Computed values

| Compound | Symmetry | System | Method | Remark | Result |
|---|---|---|---|---|---|
| h-BN | P63/mmc | Be on B's site next to a vacancy of B, at the measured lattice, charge -1, spin 1/2, about C1 symmetry, nucleus: B with 3 N at 1.39 to 1.45 Å, 1.39 Å from the atom with the most spin | DD-PBE0 on HSE06 geometries | - | ¹¹B Fermi contact term A_iso -13.3 MHz; b(¹¹B) (A∥ = a + 2b) 6.86 MHz; ¹¹B quadrupolar coupling constant C_Q 3.62 MHz; atomic spin population (Voronoi partitioning) 0.006 electrons |
| CO at the mono-Cl-terminated Ge(111) surface, one Cl per topmost Ge | - | associative (non-dissociative) adsorption at 0.80 nm⁻² | r2SCAN+rVV10 | - | adsorbate charge state from Bader charge analysis (net charge, electron gain negative) 0.00 e; E_vac(after adsorption) − E_vac(before adsorption) 0.00 eV |
| the first transition state in the aqueous cleavage of the Si-O bond of Si(OH)3-OH by F⁻ | - | no further explicit waters, etchant at 1 mol/L, associative path; at this point: Si-F forms | ωB97M-V/SMD//B3LYP-D4 | - | Si-O WBO (bond to leaving group) 0.72; IAO-derived charge of the silicon center 1.93 e; IAO charge q(O) of the leaving atom -0.94 e; Si-F WBO (bond being formed) 0.17 |
| a-GaZnO (Ga:Zn = 1:1) | - | Zn atom (bonded to 4 O; 3.84 Å from the defect) at an O vacancy (charge +2; the missing O was bonded to 2 Ga and 2 Zn; nearest metals Ga at 1.8 Å, Ga at 2.0 Å, Zn at 2.1 Å, Zn at 2.6 Å and Zn at 3.4 Å) | LAK on r2SCAN geometries | such values missed their lab check; a learned potential made the glass | C_Q (e²qQ/h) of ⁶⁷Zn 19.5 MHz |
| reconstruction of clean monoclinic HfO2(001) in which S was then put in place of O at 8.5 per nm² | - | recoil ejection of Hf from the surface, outward normal kick, Hf site with 2 Hf-O and 4 Hf-S bonds to the surface, 1.38 Å down from the uppermost atom, 1.06 nm² surface cell at 0 K | RPBE on r2SCAN geometries | not checked against measurements | energy cost of removing a neutral hafnium atom with all atomic positions fixed 16.14 eV |
| gas-phase dissociation MoCp(NH2)2 → Mo(NH2)2 + Cp | - | - | CCSD(T)//ωB97X-D3(BJ) | not checked against measurements; a ground state's spin is unsure | dissociation energy at 0 K 3.50 eV |
| silicon-I | - | Au–Ga defect pair (Au_{Si}–Ga_{Si}), net magnetization 1 μB (q = -1), 0 μB (q = -2) | DFT-r2SCAN | one charge would lose its carrier to a band; such barriers missed their lab check, and real ones can be far lower | E_b (Marcus), electron capture, q = -1 0.14 eV; Marcus barrier height for hole trapping at the defect with charge -2 1.66 eV |
| wurtzite ZnO | P63mc | As on O's site, net spin 0 μB at charge +5 and 1 μB at charge +4, in a metastable form at charge +5 | DFT-HSE06 | it has rearranged away from the named sites; one charge is never the lowest (negative U); the same atoms are lower as another defect; an unsure charge correction | (5+/4+) charge transition level above the VBM 1.12 eV; (5+/4+) charge transition level below the CBM 1.43 eV |